DFT results

Within r2SCAN, RhFe4Zr (No. 216) is found to have a mean atoms-in-molecules (AIM) charge on Zr of 1.60 e, a mean atoms-in-molecules (AIM) charge on Fe of -0.18 e and a mean atoms-in-molecules (AIM) charge on Rh of -0.87 e.
GaTlOS (No. 29) was studied in r²SCAN+rVV10, where its mean atoms-in-molecules (AIM) charge on Tl equals 0.55 e, its mean atoms-in-molecules (AIM) charge on Ga equals 1.75 e, its mean atoms-in-molecules (AIM) charge on O equals -1.33 e and its mean atoms-in-molecules (AIM) charge on S equals -0.97 e.
Within r2SCAN, Al3Cu7La2 (No. 10) is found to have a mean atoms-in-molecules (AIM) charge on La of 1.41 e, a mean atoms-in-molecules (AIM) charge on Cu of -0.73 e and a mean atoms-in-molecules (AIM) charge on Al of 0.77 e.
Within r2SCAN, Pd8La2B (No. 38) is found to have a mean atoms-in-molecules (AIM) charge on La of 1.66 e, a mean atoms-in-molecules (AIM) charge on Pd of -0.44 e and a mean atoms-in-molecules (AIM) charge on B of 0.17 e.
Within r²SCAN+rVV10, NbHf3Se8 (No. 166) is found to have a mean atoms-in-molecules (AIM) charge on Hf of 2.05 e, a mean atoms-in-molecules (AIM) charge on Nb of 1.71 e and a mean atoms-in-molecules (AIM) charge on Se of -0.98 e.
GaMoNbC (No. 186) was studied in r2SCAN, where its mean atoms-in-molecules (AIM) charge on Nb equals 1.25 e, its mean atoms-in-molecules (AIM) charge on Mo equals 0.88 e, its mean atoms-in-molecules (AIM) charge on Ga equals -0.47 e and its mean atoms-in-molecules (AIM) charge on C equals -1.66 e.
Within r2SCAN, InTaTe2O8 (No. 29) is found to have a mean atoms-in-molecules (AIM) charge on In of 2.05 e, a mean atoms-in-molecules (AIM) charge on Ta of 3.05 e, a mean atoms-in-molecules (AIM) charge on Te of 2.45 e and a mean atoms-in-molecules (AIM) charge on O of -1.25 e.
Within r2SCAN, Y2Nb3Si4 (P41212) is found to have a mean atoms-in-molecules (AIM) charge on Y of 1.56 e, a mean atoms-in-molecules (AIM) charge on Nb of 0.76 e and a mean atoms-in-molecules (AIM) charge on Si of -1.35 e.
Within r2SCAN, BiNa6RbO6 (No. 166) is found to have a mean atoms-in-molecules (AIM) charge on Rb of 0.81 e, a mean atoms-in-molecules (AIM) charge on Na of 0.84 e, a mean atoms-in-molecules (AIM) charge on Bi of 2.46 e and a mean atoms-in-molecules (AIM) charge on O of -1.38 e.
Within r²SCAN+rVV10, C19H15FeNO3 (No. 2) is found to have a mean atoms-in-molecules (AIM) charge on N of 0.36 e, a mean atoms-in-molecules (AIM) charge on H of 0.09 e, a mean atoms-in-molecules (AIM) charge on Fe of 0.84 e, a mean atoms-in-molecules (AIM) charge on C of -0.02 e and a mean atoms-in-molecules (AIM) charge on O of -0.74 e.
Within r²SCAN+rVV10, Sn3HgSbAs (No. 11) is found to have a mean atoms-in-molecules (AIM) charge on Hg of -0.34 e, a mean atoms-in-molecules (AIM) charge on Sn of 0.41 e, a mean atoms-in-molecules (AIM) charge on Sb of -0.14 e and a mean atoms-in-molecules (AIM) charge on As of -0.77 e.
Within r2SCAN, Cr4AlSiC2 (P-6m2) is found to have a mean atoms-in-molecules (AIM) charge on Cr of 0.79 e, a mean atoms-in-molecules (AIM) charge on Al of 0.32 e, a mean atoms-in-molecules (AIM) charge on Si of -0.47 e and a mean atoms-in-molecules (AIM) charge on C of -1.50 e.
Within r2SCAN, SnTi3Ca4Si4O20 (No. 2) is found to have a mean atoms-in-molecules (AIM) charge on Ca of 1.64 e, a mean atoms-in-molecules (AIM) charge on Ti of 2.40 e, a mean atoms-in-molecules (AIM) charge on Sn of 2.66 e, a mean atoms-in-molecules (AIM) charge on Si of 3.31 e and a mean atoms-in-molecules (AIM) charge on O of -1.48 e.
ordered USe0.5S0.5 (No. 166) was studied in r2SCAN, where its mean atoms-in-molecules (AIM) charge on U equals 1.53 e, its mean atoms-in-molecules (AIM) charge on Se equals -1.43 e and its mean atoms-in-molecules (AIM) charge on S equals -1.63 e.
Within r²SCAN+rVV10, C17H12O5 (No. 2) is found to have a mean atoms-in-molecules (AIM) charge on C of 0.29 e, a mean atoms-in-molecules (AIM) charge on H of 0.09 e and a mean atoms-in-molecules (AIM) charge on O of -1.19 e.
Within r2SCAN, Cs2NaAu3(CN)6 (P63/mmc) is found to have a mean atoms-in-molecules (AIM) charge on Cs of 0.91 e, a mean atoms-in-molecules (AIM) charge on Na of 0.89 e, a mean atoms-in-molecules (AIM) charge on Au of 0.29 e, a mean atoms-in-molecules (AIM) charge on C of 0.87 e and a mean atoms-in-molecules (AIM) charge on N of -1.47 e.
Within r2SCAN, RhLaSi (No. 14) is found to have a mean atoms-in-molecules (AIM) charge on La of 1.49 e, a mean atoms-in-molecules (AIM) charge on Rh of -1.36 e and a mean atoms-in-molecules (AIM) charge on Si of -0.12 e.
Nb3IrPt2 (P4/mmm) was studied in r2SCAN, where its mean atoms-in-molecules (AIM) charge on Nb equals 1.16 e, its mean atoms-in-molecules (AIM) charge on Ir equals -1.22 e and its mean atoms-in-molecules (AIM) charge on Pt equals -1.12 e.
Within r2SCAN, BaAg2Al3 (P6/mmm) is found to have a mean atoms-in-molecules (AIM) charge on Ba of 1.17 e, a mean atoms-in-molecules (AIM) charge on Ag of -1.06 e and a mean atoms-in-molecules (AIM) charge on Al of 0.32 e.
GaNiMn6N2 (No. 225) was studied in r2SCAN, where its mean atoms-in-molecules (AIM) charge on Mn equals 0.77 e, its mean atoms-in-molecules (AIM) charge on Ni equals -0.69 e, its mean atoms-in-molecules (AIM) charge on Ga equals -0.60 e and its mean atoms-in-molecules (AIM) charge on N equals -1.67 e.
GaFeY4 (No. 2) was studied in r2SCAN, where its mean atoms-in-molecules (AIM) charge on Y equals 1.12 e, its mean atoms-in-molecules (AIM) charge on Fe equals -2.16 e and its mean atoms-in-molecules (AIM) charge on Ga equals -2.31 e.
Within r²SCAN+rVV10, La2Ge2Se (No. 166) is found to have a mean atoms-in-molecules (AIM) charge on La of 1.53 e, a mean atoms-in-molecules (AIM) charge on Ge of -0.83 e and a mean atoms-in-molecules (AIM) charge on Se of -1.40 e.
Sn2Cu4S5 (No. 166) was studied in r2SCAN, where its mean atoms-in-molecules (AIM) charge on Cu equals 0.59 e, its mean atoms-in-molecules (AIM) charge on Sn equals 1.08 e and its mean atoms-in-molecules (AIM) charge on S equals -0.91 e.
Within r2SCAN, AlAg3Ca2 (No. 69) is found to have a mean atoms-in-molecules (AIM) charge on Ca of 1.39 e, a mean atoms-in-molecules (AIM) charge on Ag of -1.06 e and a mean atoms-in-molecules (AIM) charge on Al of 0.38 e.